DFT results

Formula, Space group, Case, Method, Result
Sr3Ag2Ga7, C2/m, "neutral Ag-on-Ga antisite (site 1 of 3), 36-atom cell", HSE06, density of electronic states g(E) within roughly 0.4 eV on either side of the Fermi level 0.344 states/eV per atom
rhombohedral HfNi4Al3, R-3m, -, r2SCAN, density of electronic states g(E) within roughly 0.4 eV on either side of the Fermi level 0.504 states/eV per atom
orthorhombic TiCo6Al5, Cmmm, "neutral antisite Co on the Al sublattice (Co_Al) (site 1 of 3), 36-atom simulation cell", r2SCAN, density of electronic states g(E) within roughly 0.4 eV on either side of the Fermi level 0.393 states/eV per atom; spin polarization near the Fermi level 37.52 %; net μ_spin per cell 10.02 Bohr magnetons; highest spin magnetic moment among all atomic sites 2.195 Bohr magnetons
kotulskite (PdTe), P63/mmc, "Bi dopant on a Te site (Bi_Te), 1 of 16 replaced", WC, density of electronic states g(E) within roughly 0.4 eV on either side of the Fermi level 0.496 states/eV per atom
1T'-TaTe2, -, "Ti dopant on a Ta site (Ti_Ta) (site 1 of 2), 1 of 9 replaced", LDA, density of electronic states g(E) within roughly 0.4 eV on either side of the Fermi level 0.461 states/eV per atom
orthorhombic BaZnGa, Pnma, "neutral Zn interstitial (Zn_i), 24-atom simulation cell", r2SCAN, density of electronic states g(E) within roughly 0.4 eV on either side of the Fermi level 0.515 states/eV per atom
trigonal VSnS2Se2, P-3m1, "Sb dopant on a Sn site (Sb_Sn), 1 of 4 replaced", rVV10, density of electronic states g(E) within roughly 0.4 eV on either side of the Fermi level 0.504 states/eV per atom; spin polarization near the Fermi level 60.83 %; net μ_spin per cell 4.158 Bohr magnetons; highest spin magnetic moment among all atomic sites 1.218 Bohr magnetons
trigonal TaNb2CN2, P3m1, "B dopant on a C site (B_C) (site 1 of 2), 1 of 8 replaced", PBEsol, density of electronic states g(E) within roughly 0.4 eV on either side of the Fermi level 0.328 states/eV per atom